Calculated properties

Sn2GePb (#156) / PET-MAD-S 1.6 (machine-learned potential) / enthalpy of formation 0.1 eV/atom
Ca3SiSe (#156) / r2SCAN / enthalpy of formation -1.0 eV/atom
ZrTa (#123) / PBE / cell parameter a 2.920 Å / lattice constant c 4.819 Å / density 11.00 g/cm^3 / mean nearest-neighbor separation 2.920 Å
Ge3C (#12), +1% equibiaxial strain in (010) / r2SCAN / average volume per atom 17 Å3/atom